Calculated properties

When cubic PbTiO3 (Pm-3m) (started as Pmmm) is calculated with DFT (r2SCAN) (remark: doubtful: it includes the strain energy of another functional's geometry), the total-energy difference E − E_Pm3̄m is -0.01 meV atom⁻¹.
We ran SevenNet-l3i5 (machine-learned potential) on Bi (P6₃/mmc) and found that its total-energy difference E − E_Pm3̄m is 80.97 meV atom⁻¹.
When trigonal Se is calculated with PBE+D3(BJ) (remark: doubtful), the total-energy difference E − E_Pm3̄m is -101.1 meV atom⁻¹.
We ran PET-OMat-S (machine-learned potential) on As (C2/m) (remark: doubtful: it includes the strain energy of another functional's geometry) and found that its total-energy difference E − E_Pm3̄m is 0.91 meV atom⁻¹.
When the lead hafnium oxide PbHfO₃ (Pnma) is calculated with DFT (r2SCAN) (remark: doubtful: it includes the strain energy of another functional's geometry), the total-energy difference E − E_Pm3̄m is -36.05 meV atom⁻¹.
When tetragonal perovskite SrHfO₃ is calculated with DFT (PBE) (remark: doubtful: it includes the strain energy of another functional's geometry), the total-energy difference E − E_Pm3̄m is -30.85 meV atom⁻¹.
We ran DFT (r2SCAN) on the lead selenide PbSe (F4̄3m) (remark: doubtful: it includes the strain energy of another functional's geometry) and found that its total-energy difference E − E_Pm3̄m is -18.47 meV atom⁻¹.
We ran DFT (PBE) on N-phase NaNbO₃ (remark: doubtful: it includes the strain energy of another functional's geometry) and found that its total-energy difference E − E_Pm3̄m is -25.65 meV atom⁻¹.